Calculated properties

[r²SCAN] Tl2AgF8 (C2/m): magnetization M = 0.00 μB per atom
[r²SCAN] La2Cu2SnSi (P-6m2): plasma energy = 2.19 eV, RMS Fermi velocity = 3.33 ×10⁵ m/s, product of resistivity and mean free path = 40.8 ×10⁻¹⁶ Ω m², minimum unscreened plasma frequency = 0.70 eV, ω_p,max = 2.64 eV, ρλ product along the best axis = 29.1 ×10⁻¹⁶ Ω m²